1. hexagonal TaSi2 (tantalum silicide) (space group P6222, no. 180), one C atom captured by the Ta monovacancy, C next to 4 Si: r²SCAN+rVV10 on rescaled r²SCAN geometries (remark: not checked against measurements) binding energy of interstitial carbon to the vacancy excluding ZPE (positive for attraction) 1.08 eV, Eb(C–vacancy) for interstitial C (positive = bound, incl. r²SCAN ZPE) 1.11 eV